Calculated properties

We ran DFT-PBE on sodium tetrathiostannate [P4̄2₁c] (-2% uniaxial strain along [110]) and found that its mean ε_trans is 0.389 %.

When chalcopyrite CuInSe2 [I-42d] (+1.5% uniaxial strain along [110]) is calculated with DFT-PBE, the mean ε_trans is -0.469 %.